Crystal & Symmetry & System & Theory & Remark & Result \\
\hline
an O vacancy in amorphous InGaZnO4 of low density (4.75 g/cm³) & - & 168-atom sample no. 4 & HSE06 (relaxed in HSE06) + transition-state theory with r²SCAN prefactors & a learned potential made the glass; not checked against measurements; corrected for the glass's own relaxation & defect diffusivity at 100 °C in charge state +2, as log10(D in cm²/s) -21.1; defect diffusivity at 200 °C in charge state +2, as log10(D in cm²/s) -16.9; defect diffusivity at 300 °C in charge state +2, as log10(D in cm²/s) -14.1; defect diffusivity at 400 °C in charge state +2, as log10(D in cm²/s) -12.2 \\
anatase TiO2 with 5 Sn for Ti in 8 formula units & - & one quasi-random cell, stress-free, space group P2, the ideal anatase cell's axes a ≤ b, single domain at 0 K and fixed strain & PBEsol & the same calculation in r2SCAN+rVV10 missed its lab check & mean zero-frequency dielectric permittivity ε(0) 15.6; static relative permittivity along the a axis 16.8; static dielectric constant along b 16.8; static permittivity parallel to the c axis 13.1 \\
molybdenum silicide (MoSi2) & I4/mmm & C11b crystal, pulled along [100], hydrostatic confining pressure held at 4 GPa, other stresses relaxed, stress and strain exclude the hydrostatic preload & r²SCAN & past the first instability in r2SCAN & d_min(Si–Si) at peak stress (neighbor pairs of the unstrained lattice) 2.49 Å; maximum Si-Si distance at maximum stress among pairs that are neighbors at zero strain 2.74 Å; min. Mo-Si distance at max. stress (neighbors defined at zero strain) 2.57 Å; maximum Mo–Si bond length at peak stress (bonds as defined in the unstrained crystal) 2.70 Å \\
N interstitial in an Mo(110)/amorphous Al2O3/Mo(110) stack & - & 1.3 Å from the outermost electrode layer at interface 1, areal density 8.9×10¹³ cm⁻² & PBEsol & one site in one model; only its sign was checked against measurements & ΔSBH for electrons (positive = increase in effective work function) -0.07 eV \\
MoCl adsorbed on Mo(110) precovered with 10.7 O per nm² & - & 1.12 nm² cell & rev-vdW-DF2 & the layer rearranges into a higher form than its reference, and a lower one may exist; the layer has a lower arrangement that the search missed & net atoms-in-molecules (AIM) charge of the adsorbate 0.17 e; adsorption-induced work function change -0.27 eV; upper end of the adsorbate's harmonic vibrational spectrum 342 1/cm \\
CHCHCH on Al/Rh-terminated RhAl(110) & - & - & rev-vdW-DF2 & - & net atoms-in-molecules (AIM) charge of the adsorbate -1.27 e; adsorbate-induced work function change, one adsorbate per 1.01 nm² -0.42 eV; upper end of the adsorbate's harmonic vibrational spectrum 3011 1/cm \\
the gas-phase dissociative electron attachment e⁻ + SiFCl3 → SiFCl2 + Cl⁻ & - & - & ωB97M-V//ωB97X-D3(BJ) & not checked against measurements & minimum energy thermochemically required for the reaction at 0 K 1.29 eV \\
layered hexagonal (held flat) GaN with Ca on 12.5% of the cation sites and compensating vacancies on 4.17% of the N sites & - & stress-free, one quasi-random Ga42Ca6N46 cell & r²SCAN & not checked against measurements & lattice constant a 3.383 Å; c-axis lattice constant 4.714 Å \\
CoCl2(10-14) & - & reaction Co* + 2 Cl* + C2H6(g) → Co vacancy + CoCl(C2H5)(g) + HCl(g) at a top Co atom (originally bonded to 5 Cl), 1.49 nm² cell & RPBE//r²SCAN+rVV10 & r2SCAN+rVV10 missed its lab check on which materials etch; another spin state is close in energy & overall reaction energy per atom removed 2.75 eV \\
antipolar Pbca phase of ZrO2 with Al and Ta substituted on 3.12% and 3.12% of the cation sites, respectively & - & zero pressure, one Zr30AlTaO64 SQS & HSE06 on r²SCAN+rVV10 geometries & not checked against measurements & computed band-gap energy (counting any defect levels) 5.1 eV \\
[Ru(NH3)(H2O)5]²⁺(aq) & - & octahedral, S = 0 & B3LYP-D4/C-PCM with no outer waters & - & Ru–NH3 bond length 2.099 Å; length of the shortest Ru–OH₂ bond 2.139 Å; max. ruthenium–water bond length r(Ru–Ow) 2.183 Å \\
SiOCH model surface of methylated a-SiO2 (2.8 Si-CH3/nm², 1.4 OH/nm²) & - & reaction OH* + CF3C2H4SH → C3H4F3S* + H2O, 1.45 nm² of surface per supercell & HSE06-D3(BJ)//r²SCAN+rVV10 & r2SCAN+rVV10 missed its lab check on barriers; one patch of a glass that a learned potential made; the slab may have a lower form & Ea from the adsorbed state 1.68 eV; ETS relative to the separated reactants 0.94 eV \\